Q: What does PBEsol + Landauer transport give for C at the Σ9 (114)[1-10] symmetric tilt boundary in body-centred cubic W (interstitial occupancy, solute areal density of 4.69×10¹⁴ cm⁻²) (remark: the same calculation in r2SCAN missed its lab check on pure metals' clean boundaries; the functionals differ widely on the added resistance; may not be converged)?
A: The solute-induced increase in specific grain boundary resistance is 0.28 fΩ m², the RA product is 1.51 fΩ m², the 1 − T̄ (T̄ = mean electron transmission probability) is 58.9 % and the area-normalized Landauer conductance is 0.3901 ×10¹⁵ S/m².

Q: What does HSE06 on r2SCAN geometries give for an In atom (neighbours O at 2.14, 2.14, 2.15, 2.18 and 2.24 Å; nearest metal Zn at 3.08 Å; 2.29 Å from the defect) at an O vacancy (charge +1; the missing O was bonded to 2 In, 1 Ga and 1 Zn; nearest metals Ga at 1.9 Å, Zn at 2.0 Å, In at 2.2 Å, In at 2.3 Å and In at 3.7 Å) in amorphous InGaZnO4 quenched at 270 K/ps (remark: a learned potential made the glass; it may ionize in a larger cell; this form is never the stable one in HSE06)?
A: The spin-up minus spin-down s-electron count in the atomic PAW sphere is 0.031 electrons, the p-electron spin moment of the atom within its PAW sphere is 0.009 electrons and the n_d↑ − n_d↓ in the atom's PAW sphere is 0.003 electrons.

Q: What does rev-vdW-DF2//r2SCAN+rVV10 give for SiMe3Cl adsorbed on hydroxylated monoclinic ZrO2(-111), with 4.5 bridging OH per nm² (coverage 0.75 per nm², reacted: split into SiC3H9 (on O) and Cl (on Zr), 1 Si-Cl bond opened) (remark: not checked against measurements; other products may be lower)?
A: The adsorption energy of the reacted state relative to the gas-phase molecule (negative if exothermic) is -1.68 eV.

Q: What does r2SCAN-D4//ωB97X-D3(BJ) give for electron-impact ion-pair dissociation of gas-phase [TaCl5]2 into TaCl5⁺ and TaCl5⁻ (remark: not checked against measurements)?
A: The thermochemical onset at 0 K is 8.34 eV.

Q: What does optB88-vdW//rev-vdW-DF2 give for the reaction Ni(dmap)* → Ni* + dmap* on Ni/Si-terminated NiSi(111) (dmap: 1-dimethylamino-2-propoxide) (remark: this method puts whole depositions too far uphill)?
A: The reaction energy E_rxn, non-interacting separate adsorbates is 0.33 eV.

Task: estimate the PBE0-D3(BJ)//ωB97X-D3(BJ) result for gaseous RuF2(NH2)⁻ (triplet, anion of: amidodifluororuthenium) (remark: the singlet is spin-contaminated, so the true gap is probably about twice this).
Answer: electronic energy difference (singlet minus triplet) 0.41 eV

Task: estimate the scalar-relativistic r2SCAN result for the Ru–Pb pair (neutral atoms, isolated) (lowest electronic state found, positive when Pb carries the partial positive charge).
Answer: μ at 0.4 Å separation -3.14 D, μ at 0.45 Å separation -2.70 D, μ at 0.5 Å separation -6.18 D, μ at 0.6 Å separation 2.96 D, μ at 0.7 Å separation 2.40 D and μ at 0.8 Å separation 2.27 D

Task: estimate the r2SCAN with HSE06 band edges result for tin substituting for zinc in ZnO (zinc oxide) (at the chemical-potential limit giving the lowest formation energy, Δμ(Sn) = 0 eV, Δμ(Zn) = -0.48 eV (elemental references)) (remark: not checked against measurements).
Answer: E_form at the VBM (q = +2) -3.27 eV, E_form at the VBM (q = 0) 1.65 eV and E_form (E_F at midgap) -0.73 eV

Q: What does transition-state theory on r2SCAN+rVV10 give for one H2 molecule in organosilicate glass (SiCOH) with one methyl group to each Si (modelled as Si22C22O33H66) (at one cell's bottleneck, centred 2.02 Å from the nearest atom of the undisturbed glass, closest contact H to H 2.34 Å) (remark: not checked against measurements; the glass is a bond-switching model; uncertain by an order of magnitude or more; a real film may be far more permeable)?
A: The log₁₀[P/(mol m⁻¹ s⁻¹ Pa⁻¹)] (that cell, dilute gas, 25 °C) is -14.7, the log₁₀[P/(mol m⁻¹ s⁻¹ Pa⁻¹)] (that cell, dilute gas, 200 °C) is -13.9 and the log₁₀[P/(mol m⁻¹ s⁻¹ Pa⁻¹)] (that cell, dilute gas, 400 °C) is -13.5.

Task: estimate the ωB97M-V/C-PCM//B3LYP-D4 with no outer waters and a literature proton hydration energy result for the aqueous half-reaction [IrCl2(H2O)4]²⁺ + e⁻ ⇌ [IrCl2(H2O)4]⁺ (remark: the same calculation in ωB97M-V/SMD missed its lab check).
Answer: E° vs SHE 2.97 V

Q: What does HSE06 hybrid DFT give for Ag on Si's site in 4H-SiC (P63mc) (4H polytype, hexagonal (h) Si site, neutral, 3 unpaired electrons) (remark: from a small supercell, whose images affect the defect strongly)?
A: The Ag–C interatomic distance (3 closest C neighbours) is 2.12 Å, the Ag–C bond-stretching force constant (3 nearest C neighbours) is 6.7 eV/Å², the Ag–C distance (4th nearest C atom) is 2.14 Å and the spring constant along the line from silver to the 4th closest carbon atom is 5.9 eV/Å².

Q: What does r2SCAN+rVV10 with HSE06 band edges give for carbon at an interstitial site in 2H-tungsten diselenide (under the most favourable growth conditions for the dopant, Δμ_C = 0 eV relative to the elemental phase) (remark: a lower state may be missing; not checked against measurements)?
A: The E_form at the VBM (q = +2) is 4.10 eV, the E_form at the VBM (q = +1) is 3.51 eV, the E_form at the VBM (q = 0) is 3.51 eV, the E_form at the VBM (q = -1) is 4.26 eV, the E_form at the VBM (q = -2) is 5.36 eV and the E_form (E_F at midgap) is 3.51 eV.

Q: What does scalar-relativistic r2SCAN give for an isolated pair of neutral Al and Sr atoms (lowest electronic state found, relative to the separate atoms) (remark: not checked against measurements)?
A: The pair potential V(r) at r = 0.5 Å is 1028.2 eV, the pair potential V(r) at r = 0.6 Å is 582.3 eV, the pair potential V(r) at r = 0.7 Å is 349.1 eV, the pair potential V(r) at r = 0.8 Å is 225.5 eV, the pair potential V(r) at r = 0.9 Å is 153.9 eV and the pair potential V(r) at r = 1 Å is 107.6 eV.

Task: estimate the harmonic transition-state theory on RPBE//rev-vdW-DF2 result for the reaction RuO(dmpd)* → Ru(dmpd)* + O* on Ru(0001) (dmpd: 2,4-dimethylpentadienyl) (remark: the barrier may be far too high, as the path may not begin at the reactant's lowest pose).
Answer: log10 k_fwd (s⁻¹) at 200 °C 11.3, log10 k_fwd (s⁻¹) at 300 °C 11.5, log10 k_fwd (s⁻¹) at 400 °C 11.7 and log10 of the reverse reaction rate per site in s⁻¹ at unit coverages and 300 °C 7.5

Task: estimate the optB88-vdW//rev-vdW-DF2 result for the reaction BNB* → BN* + B* on Ir(211) (remark: the same calculation in rev-vdW-DF2 missed its lab check).
Answer: activation energy from the adsorbed reactant 1.34 eV

Q: What does RPBE-D3//r2SCAN+rVV10 give for Cl adatom on clean GaAs(110) (coverage of 0.74 × 10¹⁴ cm⁻²) (remark: the same calculation in r2SCAN+rVV10 missed its lab check)?
A: The adsorption energy, defined as E(adsorbate/surface) − E(surface) − E(free adsorbate) is -2.52 eV and the energy of adsorption from half an isolated Cl2 molecule is -1.23 eV.

Q: What does r2SCAN molecular dynamics give for the recoil ejection of Ag from the surface of clean Ag(111) surface (primary knock-on atom: outermost Ag with 9 Ag–Ag bonds to the surface, 3.86 eV along the outward normal, 0.86 nm² simulation cell, 0 K, one trajectory)?
A: The normal kinetic energy of the Ag atom at 190.77 fs is 0.59 eV and the normal kinetic energy of the Ag atom at 244.77 fs is 0.39 eV.

Q: What does r2SCAN meta-GGA give for sub-stoichiometric tetragonal HfO2 (P42/nmc) with 4.69% uncompensated vacancies on O sites (fully relaxed Hf32O61 supercell) (remark: not checked against measurements; the tetragonal cell has distorted in this method)?
A: The short lattice constant of the pseudocubic cell is 5.056 Å, the middle pseudocubic lattice parameter is 5.059 Å and the largest pseudocubic lattice parameter is 5.188 Å.

Task: estimate the r2SCAN+rVV10 on rev-vdW-DF2 geometries result for an ordered monolayer of the phosphonic acid C10H6F17O3P (R-PO(OH)2 → RPO3* + H2, R = 1H,1H,2H,2H-perfluorodecyl) on bare Mo(110) surface (coverage 2.86 molecules nm⁻², 1 per surface cell) (remark: this kind of calculation missed its lab check; such changes were mostly too negative).
Answer: coating-induced work function change -0.89 eV

Task: estimate the r2SCAN-D4//ωB97X-D3(BJ) result for gaseous pyridazine (remark: this method's mean absolute error is over its lab check's limit).
Answer: vertical ionization energy 8.87 eV

Q: What does PBE0-D3(BJ)//ωB97X-D3(BJ) give for the gas-phase dissociative ionization e⁻ + AlBrI → AlI + Br⁺ + 2 e⁻ (remark: not checked against measurements)?
A: The thermochemical onset at 0 K is 14.31 eV.

Q: What does LAK on r2SCAN geometries give for the 3C polytype of SiC (F-43m) with indium substituting for 6.25% of the silicon at a dopant density of 3.0×10²¹ cm⁻³ (periodically repeated neutral dopants, lattice constants fixed at the undoped r2SCAN values, no SOC) (remark: not checked against measurements; its carriers are neither clearly free nor bound; the valence band edge is ill-defined)?
A: The calculated mean in-gap impurity-band position ⟨E_IB⟩ − E_VBM is 0.06 eV, the calculated lower edge of the in-gap impurity band relative to the VBM is -0.19 eV, the calculated upper edge of the in-gap impurity band relative to the VBM is 0.29 eV, the filling fraction of the dopant-induced band in the gap is 60 %, the weight of the in-gap impurity states on the In site is 13 % and the combined contribution of the sites adjacent to the In dopant to the in-gap defect band is 35 %.

Q: What does RPBE//rev-vdW-DF2 give for the reaction H2* → 2 H* on Rh(211) precovered with 15.0 H per nm² (1.07 nm² cell) (remark: a pose with a barely broken bond is lower; an adsorbed state may be short-lived; only a state on top of the layer, and a chemisorbed one may have been missed; it may split as it lands; getting through the layer probably has a higher barrier)?
A: The activation energy from the adsorbed reactant is 0.16 eV.

Task: estimate the r2SCAN meta-GGA result for Cu substituting for Al at the metastable form of the Σ5 (310)[001] symmetric tilt grain boundary in θ-CuAl2 (substituting on the most compressed Al site, one antisite atom per 0.91 nm²) (remark: not checked against measurements).
Answer: impurity segregation energy with respect to a substitutional lattice site in bulk CuAl2 (negative if bound) -0.75 eV

Task: estimate the HSE06 on r2SCAN+rVV10 geometries result for polar orthorhombic (Pca21) Hf0.5Zr0.5O2 with Ti on 6.25% of the cation sites (clamped to the polar phase's (111) plane at +2% biaxial strain, in its own lowest orientation, one quasi-random Hf15Zr15Ti2O64 cell) (remark: not checked against measurements).
Answer: top of the occupied states relative to that of the polar orthorhombic Pca2_1 film, anion-aligned 0.00 eV and CBM relative to the polar Pca21 film's CBM, anion-aligned 0.00 eV

Task: estimate the r2SCAN+rVV10//rev-vdW-DF2 result for the reaction MoCl5* + Si* → MoCl4* + SiCl* on Si-terminated Mo3Si(110) (remark: this method puts whole depositions too far uphill).
Answer: reaction energy E_rxn, non-interacting separate adsorbates -0.14 eV

Q: What does CCSD(T)//ωB97X-D3(BJ) give for dissociative electron attachment to gas-phase AsF2Br yielding AsF2⁻ + Br (remark: not checked against measurements)?
A: The thermochemical onset at 0 K is 1.68 eV.

Q: What does rev-vdW-DF2 give for the band of the Si-H stretch of SiH bonded to two Ge and Si (mixed with the Si-H stretch of SiH bonded to Ge and two Si; 2 modes per cell) on H/Si0.5Ge0.5(100)-(2×1) with two H per dimer (one on each atom) (cell covering 1.2 square nanometres) (remark: one random arrangement of the alloy)?
A: The intensity-weighted band centre (harmonic) is 2083 cm^-1.

Q: What does PBE0-D3(BJ)//ωB97X-D3(BJ) give for gaseous PtI3 (name: platinum triiodide) (remark: not checked against measurements; probably a little low, as the bonds to iodine come out too short)?
A: The VEA is 3.50 eV.

Q: What does r2SCAN+rVV10//PBE0-D3(BJ) give for the gas-phase reaction TaBr5 → TaBr4 + Br (remark: not checked against measurements)?
A: The reaction enthalpy at 298 K is 289.2 kJ mol⁻¹.

Q: What does rev-vdW-DF2//r2SCAN+rVV10 give for the etch step (*O)Si(CH3)3 + COF2(g) → (*O)SiF(CH3)2 + CH3(COF)(g) (COF2 replacing CH3) on α-cristobalite SiO2(101) with 2.4 -OSi(CH3)3 nm⁻² and 2.4 OH nm⁻² (simulation cell with a 1.63 nm² cross-section parallel to the surface) (remark: not checked against measurements)?
A: The reactant adsorption energy before reaction (negative means binding) is -0.26 eV, the reaction energy from the separated reactants to the separated products is -1.89 eV, the best-site net reaction energy including product desorption, relative to the separated reactants is -2.23 eV and the reaction energy to the adsorbed products, referenced to the separated reactants, excluding desorption is -2.46 eV.

Q: What does RPBE on r2SCAN+rVV10 geometries give for one Mo atom on free-standing monolayer 1H-MoS2 with a vacancy of one Mo and three of its S neighbours (cut from the upper face) (remark: the same calculation in r2SCAN+rVV10 missed its lab check; a lower path may be missing)?
A: The E_TS − E_free atom for penetration through the sheet is -4.97 eV and the ΔE_TS for passing through the sheet (ref. adatom on pristine sheet) is -4.15 eV.